{"formula": "monoclinic Ba2BiO4", "sg": "C2", "xc": "r2SCAN shifted to the HSE06 gap", "long-wavelength refractive index": 2.52, "optical permittivity ε_opt": 6.34, "birefringence Δn at long wavelengths": 0.529, "birefringence (λ = 589 nm)": 1.445, "photon energy at which the direct absorption coefficient reaches 1 μm⁻¹ [eV]": 1.38, "calculated absorption edge offset above Eg [eV]": 0.70}
{"formula": "LaSbS2Br2", "sg": "P21/c", "xc": "r2SCAN+rVV10 shifted to the HSE06 gap", "long-wavelength refractive index": 2.40, "optical permittivity ε_opt": 5.74, "589 nm refractive index": 2.55, "birefringence Δn at long wavelengths": 0.054, "birefringence (λ = 589 nm)": 0.072, "Abbe value": 12}
{"formula": "rhombohedral K7Nb(SO4)6", "sg": "R-3", "xc": "r2SCAN shifted to the HSE06 gap", "long-wavelength refractive index": 1.58, "optical permittivity ε_opt": 2.51, "589 nm refractive index": 1.61, "birefringence Δn at long wavelengths": 0.004, "birefringence (λ = 589 nm)": 0.006, "Abbe value": 33}
{"formula": "orthorhombic RbK2AlP2", "sg": "Ibam", "xc": "r2SCAN+rVV10 shifted to the HSE06 gap", "long-wavelength refractive index": 2.38, "optical permittivity ε_opt": 5.68, "589 nm refractive index": 2.84, "birefringence Δn at long wavelengths": 0.070, "birefringence (λ = 589 nm)": 0.215, "photon energy at which the direct absorption coefficient reaches 1 μm⁻¹ [eV]": 1.90}
{"formula": "orthorhombic FrBrF4", "sg": "Immm", "xc": "r2SCAN shifted to the HSE06 gap", "long-wavelength refractive index": 1.66, "optical permittivity ε_opt": 2.76, "589 nm refractive index": 1.69, "birefringence Δn at long wavelengths": 0.305, "birefringence (λ = 589 nm)": 0.330, "Abbe value": 38}
{"formula": "orthorhombic CsRb2CuCl5", "sg": "Ibam", "xc": "r2SCAN+rVV10 shifted to the HSE06 gap", "long-wavelength refractive index": 1.66, "optical permittivity ε_opt": 2.77, "589 nm refractive index": 1.74, "birefringence Δn at long wavelengths": 0.047, "birefringence (λ = 589 nm)": 0.076, "photon energy at which the direct absorption coefficient reaches 1 μm⁻¹ [eV]": 2.38}
{"formula": "tetragonal LiThNS", "sg": "P4/nmm", "xc": "r2SCAN shifted to the HSE06 gap", "long-wavelength refractive index": 2.46, "optical permittivity ε_opt": 6.05, "589 nm refractive index": 2.58, "birefringence Δn at long wavelengths": 0.071, "birefringence (λ = 589 nm)": 0.078, "Abbe value": 17}
{"formula": "orthorhombic BaDy2S4", "sg": "Pnma", "xc": "r2SCAN+rVV10 shifted to the HSE06 gap", "long-wavelength refractive index": 2.35, "optical permittivity ε_opt": 5.52, "589 nm refractive index": 2.47, "birefringence Δn at long wavelengths": 0.049, "birefringence (λ = 589 nm)": 0.062, "photon energy at which the direct absorption coefficient reaches 1 μm⁻¹ [eV]": 3.38}
{"formula": "monoclinic KAm2NbO6", "sg": "C2/m", "xc": "r2SCAN shifted to the HSE06 gap", "long-wavelength refractive index": 2.02, "optical permittivity ε_opt": 4.07, "589 nm refractive index": 2.07, "birefringence Δn at long wavelengths": 0.021, "birefringence (λ = 589 nm)": 0.025, "Abbe value": 22}
{"formula": "RbHgF4", "sg": "C2/c", "xc": "r2SCAN shifted to the HSE06 gap", "long-wavelength refractive index": 1.67, "optical permittivity ε_opt": 2.80, "589 nm refractive index": 1.77, "birefringence Δn at long wavelengths": 0.119, "birefringence (λ = 589 nm)": 0.183, "photon energy at which the direct absorption coefficient reaches 1 μm⁻¹ [eV]": 2.27}
{"formula": "triclinic C14H18Cl2N2Pd", "sg": "P-1", "xc": "r2SCAN+rVV10 shifted to the HSE06 gap", "long-wavelength refractive index": 1.77, "optical permittivity ε_opt": 3.15, "589 nm refractive index": 1.81, "birefringence Δn at long wavelengths": 0.191, "birefringence (λ = 589 nm)": 0.208, "Abbe value": 29}
{"formula": "CePrH2Cl4", "sg": "P-6m2", "xc": "r2SCAN+rVV10 shifted to the HSE06 gap", "long-wavelength refractive index": 1.79, "optical permittivity ε_opt": 3.22, "589 nm refractive index": 1.82, "birefringence Δn at long wavelengths": 0.112, "birefringence (λ = 589 nm)": 0.120, "Abbe value": 53}
{"formula": "tetragonal Sr8Bi5Cl", "sg": "I-4", "xc": "r2SCAN shifted to the HSE06 gap + spin-orbit coupling", "long-wavelength refractive index": 3.20, "optical permittivity ε_opt": 10.2, "589 nm refractive index": 3.54, "birefringence Δn at long wavelengths": 0.090, "birefringence (λ = 589 nm)": 0.040, "photon energy at which the direct absorption coefficient reaches 1 μm⁻¹ [eV]": 0.72}
{"formula": "monoclinic Sr2Cu(AsO4)2", "sg": "C2/m", "xc": "r2SCAN shifted to the HSE06 gap", "long-wavelength refractive index": 1.68, "optical permittivity ε_opt": 2.82, "589 nm refractive index": 1.70, "birefringence Δn at long wavelengths": 0.054, "birefringence (λ = 589 nm)": 0.069, "Abbe value": 43}
{"formula": "monoclinic La2Ti3O9", "sg": "C2/m", "xc": "r2SCAN shifted to the HSE06 gap", "long-wavelength refractive index": 2.27, "optical permittivity ε_opt": 5.14, "589 nm refractive index": 2.35, "birefringence Δn at long wavelengths": 0.006, "birefringence (λ = 589 nm)": 0.008, "Abbe value": 21}
{"formula": "rhombohedral Na3Cr4F12", "sg": "R-3", "xc": "r2SCAN+U shifted to the HSE06 gap", "long-wavelength refractive index": 1.66, "optical permittivity ε_opt": 2.75, "589 nm refractive index": 1.89, "birefringence Δn at long wavelengths": 0.003, "birefringence (λ = 589 nm)": 0.009, "photon energy at which the direct absorption coefficient reaches 1 μm⁻¹ [eV]": 2.63}
{"formula": "orthorhombic Ag2CoScF7", "sg": "Imma", "xc": "r2SCAN+U shifted to the HSE06 gap", "long-wavelength refractive index": 1.60, "optical permittivity ε_opt": 2.58, "589 nm refractive index": 1.62, "birefringence Δn at long wavelengths": 0.014, "birefringence (λ = 589 nm)": 0.014, "Abbe value": 47}
{"formula": "triclinic C17H11LaO11", "sg": "P-1", "xc": "r2SCAN+rVV10 shifted to the HSE06 gap", "long-wavelength refractive index": 1.80, "optical permittivity ε_opt": 3.23, "589 nm refractive index": 1.85, "birefringence Δn at long wavelengths": 0.357, "birefringence (λ = 589 nm)": 0.402, "Abbe value": 21}
{"formula": "monoclinic AgSCl", "sg": "Cm", "xc": "r2SCAN+rVV10 shifted to the HSE06 gap", "long-wavelength refractive index": 3.11, "optical permittivity ε_opt": 9.67, "589 nm refractive index": 2.74, "birefringence Δn at long wavelengths": 0.830, "birefringence (λ = 589 nm)": 1.659, "photon energy at which the direct absorption coefficient reaches 1 μm⁻¹ [eV]": 1.18}
{"formula": "monoclinic EuLuF5", "sg": "C2/c", "xc": "r2SCAN shifted to the HSE06 gap", "long-wavelength refractive index": 1.60, "optical permittivity ε_opt": 2.56, "589 nm refractive index": 1.62, "birefringence Δn at long wavelengths": 0.013, "birefringence (λ = 589 nm)": 0.013, "Abbe value": 47}
{"formula": "Sr5Al2F16", "sg": "Ccce", "xc": "r2SCAN shifted to the HSE06 gap", "long-wavelength refractive index": 1.43, "optical permittivity ε_opt": 2.06, "589 nm refractive index": 1.44, "birefringence Δn at long wavelengths": 0.006, "birefringence (λ = 589 nm)": 0.006, "Abbe value": 120}
{"formula": "orthorhombic BaAg2SiS4", "sg": "I222", "xc": "r2SCAN shifted to the HSE06 gap", "long-wavelength refractive index": 2.35, "optical permittivity ε_opt": 5.54, "589 nm refractive index": 2.48, "birefringence Δn at long wavelengths": 0.121, "birefringence (λ = 589 nm)": 0.139, "photon energy at which the direct absorption coefficient reaches 1 μm⁻¹ [eV]": 3.27}
{"formula": "rhombohedral Tl2BiInCl6", "sg": "R3", "xc": "r2SCAN+rVV10 shifted to the HSE06 gap", "long-wavelength refractive index": 2.15, "optical permittivity ε_opt": 4.64, "589 nm refractive index": 2.29, "birefringence Δn at long wavelengths": 0.002, "birefringence (λ = 589 nm)": 0.025, "Abbe value": 10}
{"formula": "monoclinic Ba2LaCo2TaO8", "sg": "P2/m", "xc": "r2SCAN+U shifted to the HSE06 gap", "long-wavelength refractive index": 2.15, "optical permittivity ε_opt": 4.64, "589 nm refractive index": 2.23, "birefringence Δn at long wavelengths": 0.027, "birefringence (λ = 589 nm)": 0.032, "photon energy at which the direct absorption coefficient reaches 1 μm⁻¹ [eV]": 3.36}
{"formula": "tetragonal BaMgPF", "sg": "P4/nmm", "xc": "r2SCAN shifted to the HSE06 gap", "long-wavelength refractive index": 2.32, "optical permittivity ε_opt": 5.40, "589 nm refractive index": 2.49, "birefringence Δn at long wavelengths": 0.069, "birefringence (λ = 589 nm)": 0.093, "photon energy at which the direct absorption coefficient reaches 1 μm⁻¹ [eV]": 3.14}
{"formula": "monoclinic SnHPO4", "sg": "P21/c", "xc": "r2SCAN+rVV10 shifted to the HSE06 gap", "long-wavelength refractive index": 1.84, "optical permittivity ε_opt": 3.39, "589 nm refractive index": 1.88, "birefringence Δn at long wavelengths": 0.039, "birefringence (λ = 589 nm)": 0.042, "Abbe value": 32}
{"formula": "HgRh(SO4)2", "sg": "P-1", "xc": "r2SCAN shifted to the HSE06 gap", "long-wavelength refractive index": 2.11, "optical permittivity ε_opt": 4.45, "589 nm refractive index": 2.18, "birefringence Δn at long wavelengths": 0.183, "birefringence (λ = 589 nm)": 0.621, "photon energy at which the direct absorption coefficient reaches 1 μm⁻¹ [eV]": 1.61}
{"formula": "trigonal KRhBeH6", "sg": "P312", "xc": "r2SCAN shifted to the HSE06 gap", "long-wavelength refractive index": 1.97, "optical permittivity ε_opt": 3.87, "589 nm refractive index": 2.03, "birefringence Δn at long wavelengths": 0.227, "birefringence (λ = 589 nm)": 0.269, "Abbe value": 21}
{"formula": "monoclinic BaAuSbTe3", "sg": "P21/m", "xc": "r2SCAN+rVV10 shifted to the HSE06 gap", "long-wavelength refractive index": 3.69, "optical permittivity ε_opt": 13.6, "589 nm refractive index": 4.96, "birefringence Δn at long wavelengths": 0.303, "birefringence (λ = 589 nm)": 1.059, "photon energy at which the direct absorption coefficient reaches 1 μm⁻¹ [eV]": 1.34}
{"formula": "tetragonal Rb2MgNiF6", "sg": "P4/mmm", "xc": "r2SCAN+U shifted to the HSE06 gap", "long-wavelength refractive index": 1.50, "optical permittivity ε_opt": 2.25, "589 nm refractive index": 1.51, "birefringence Δn at long wavelengths": 0.008, "birefringence (λ = 589 nm)": 0.010, "Abbe value": 95}
{"formula": "rhombohedral BaNb2O3(AsO4)2", "sg": "R-3m", "xc": "r2SCAN shifted to the HSE06 gap", "long-wavelength refractive index": 1.92, "optical permittivity ε_opt": 3.68, "589 nm refractive index": 1.97, "birefringence Δn at long wavelengths": 0.025, "birefringence (λ = 589 nm)": 0.040, "Abbe value": 23}
{"formula": "triclinic FeV3Sb2(PO4)6", "sg": "P1", "xc": "r2SCAN+U shifted to the HSE06 gap", "long-wavelength refractive index": 1.82, "optical permittivity ε_opt": 3.31, "589 nm refractive index": 1.88, "birefringence Δn at long wavelengths": 0.086, "birefringence (λ = 589 nm)": 0.116, "photon energy at which the direct absorption coefficient reaches 1 μm⁻¹ [eV]": 2.44}